Calculated properties

r2SCAN meta-GGA run on orthorhombic ordered Cd0.5Zn0.5S (Pmc2_1) (remark: signs depend on the cell's orientation) finished: Pockels tensor component r33 (electronic part) = -1.83 pm/V, Pockels tensor component r23 (electronic part) = 0.89 pm/V, Pockels tensor component r42 (electronic part) = 0.88 pm/V, Pockels tensor component r51 (electronic part) = 0.65 pm/V, Pockels tensor component r13 (electronic part) = 0.68 pm/V
r2SCAN meta-GGA run on orthorhombic MgAg2GeS4 (Pmn2_1) (remark: signs depend on the cell's orientation) finished: Pockels tensor component r33 (electronic part) = -1.89 pm/V, Pockels tensor component r23 (electronic part) = 0.66 pm/V, Pockels tensor component r42 (electronic part) = 0.66 pm/V, Pockels tensor component r51 (electronic part) = -0.14 pm/V, Pockels tensor component r13 (electronic part) = -0.16 pm/V